{"compound": "NaHTe", "space_group": "C2", "method": "DFT (PBEsol)", "remark": "doubtful", "hole mass (harmonic mean over directions) [m_e]": 1.074}
{"compound": "RaMgSbH", "space_group": "P3m1", "method": "r2SCAN+SOC", "hole mass (harmonic mean over directions) [m_e]": 0.451}
{"compound": "Ca2AsH", "space_group": "P-3m1", "method": "SCAN+rVV10", "remark": "doubtful", "hole mass (harmonic mean over directions) [m_e]": 0.844}
{"compound": "CaMg2S3", "space_group": "P-3m1", "method": "TASK", "hole mass (harmonic mean over directions) [m_e]": 0.611}
{"compound": "ScInAlN3", "space_group": "P3m1", "method": "DFT (LDA)", "hole mass (harmonic mean over directions) [m_e]": 0.698}
{"compound": "MgZn5O6", "space_group": "P31m", "method": "DFT (LDA)", "hole mass (harmonic mean over directions) [m_e]": 0.615}
{"compound": "KSrHgSb", "space_group": "F-43m", "method": "HLE16", "hole mass (harmonic mean over directions) [m_e]": 0.533}
{"compound": "ordered Mg0.25Cd0.25Zn0.5Se", "space_group": "Amm2", "method": "r2SCAN+D3(BJ)", "hole mass (harmonic mean over directions) [m_e]": 0.343}
{"compound": "CsRb2InCl6", "space_group": "R3", "method": "DFT (r2SCAN)", "remark": "doubtful", "hole mass (harmonic mean over directions) [m_e]": 7.082}
{"compound": "Ba4Se3Te", "space_group": "I4/mmm", "method": "DFT (r2SCAN)", "hole mass (harmonic mean over directions) [m_e]": 0.498}
{"compound": "Ba2Zn2O2SeTe", "space_group": "P3m1", "method": "DFT (r2SCAN)", "hole mass (harmonic mean over directions) [m_e]": 0.360}
{"compound": "Ba2CdTeO6", "space_group": "R-3", "method": "DFT (PBEsol)", "hole mass (harmonic mean over directions) [m_e]": 1.951}
{"compound": "Zr3GeO8", "space_group": "P-43m", "method": "DFT (r2SCAN)", "remark": "doubtful", "hole mass (harmonic mean over directions) [m_e]": 2.914}
{"compound": "ordered Mg0.5Zn0.5S0.25Te0.5Se0.25", "space_group": "Pm", "method": "DFT (r2SCAN)", "hole mass (harmonic mean over directions) [m_e]": 0.365}
{"compound": "Au3VS2Te2", "space_group": "Cmm2", "method": "DFT (PBEsol)", "hole mass (harmonic mean over directions) [m_e]": 0.308, "shear modulus (Hill average) [GPa]": 17.52, "Young's modulus (Hill average) [GPa]": 45.60, "Poisson's ratio (Hill average)": 0.301, "longitudinal speed of sound in a polycrystal [km/s]": 2.848}
{"compound": "ordered Mg0.5Zn0.5Se0.25Te0.75", "space_group": "Cm", "method": "r2SCAN+D3(BJ)-ATM", "hole mass (harmonic mean over directions) [m_e]": 0.362}
{"compound": "ordered Al0.25In0.75As0.25Sb0.75", "space_group": "Pmm2", "method": "DFT (r2SCAN)", "remark": "doubtful: the gap is so narrow that the bands may be inverted", "hole mass (harmonic mean over directions) [m_e]": 0.059}
{"compound": "antiperovskite K3OBr", "method": "GLLB-SC", "remark": "doubtful", "hole mass (harmonic mean over directions) [m_e]": 1.849}
{"compound": "ordered AlAs0.75Sb0.25", "space_group": "Amm2", "method": "DFT (LDA)", "hole mass (harmonic mean over directions) [m_e]": 0.214, "shear modulus (Hill average) [GPa]": 39.62, "Young's modulus (Hill average) [GPa]": 99.67, "Poisson's ratio (Hill average)": 0.258, "Vickers hardness (empirical estimate) [GPa]": 5.982}
{"compound": "Na2LiWO3F3", "space_group": "R3", "method": "hybrid DFT (HSE06)", "remark": "doubtful", "hole mass (harmonic mean over directions) [m_e]": 5.823}
{"compound": "ordered Mg0.25Cd0.25Zn0.5S", "space_group": "I-4", "method": "r2SCAN+D3(BJ)", "hole mass (harmonic mean over directions) [m_e]": 0.472, "highest zone-centre vibration of the computed cell [cm⁻¹]": 354.6, "energy of mixing from CdZnS2 and MgZnS2 in the I-42d structure [meV/atom]": 0.235}
{"compound": "YBiS3", "space_group": "P21/m", "method": "DFT (r2SCAN)", "remark": "doubtful: two programs disagree under PBEsol", "hole mass (harmonic mean over directions) [m_e]": 1.118}
{"compound": "ordered CuGaS0.5Te1.5", "space_group": "C2", "method": "r2SCAN+D3(BJ)-ATM", "hole mass (harmonic mean over directions) [m_e]": 0.243}
{"compound": "lanthanum lutetium oxide (LaLuO3)", "space_group": "P63/mmc", "method": "DFT (r2SCAN)", "remark": "doubtful", "hole mass (harmonic mean over directions) [m_e]": 2.658}